Be2Cd3Se5 in R3m, on the lattice of Be2Zn3Se5; MACE-MPA-0 (machine-learned potential); minimum optical phonon frequency ω_min at the Γ point (imaginary modes negative) -26.40 1/cm
ordered Ta1.5Nb0.5W in P4/mmm; SevenNet-0 (machine-learned potential); formation energy from the elements -0.15 eV per atom
Mg2SnGeSe6 in R3; HSE; volume 23.4 A^3/atom
KInSe2 in P-3m1; r2SCAN+D3(BJ) (remark: doubtful); conduction-band effective mass 0.17 m0